Calculated properties

When a nearest-neighbor Ge<sub>Al</sub>–Ge<sub>Al</sub> pair in aluminum nitride (charge -1, spin 1/2, about Cs symmetry, nucleus: Al with 4 N at 1.82 to 1.90 Å, 4.42 Å from the atom with the most spin, mean of 2 alike) is calculated with HSE06 (remark: this charge is never the stable one; the isotropic part lacks core polarization), the principal ²⁷Al hyperfine value (smallest in size) is 6.05 MHz, the principal ²⁷Al hyperfine value (middle in size) is 6.26 MHz and the principal ²⁷Al hyperfine value (largest in size) is 6.70 MHz.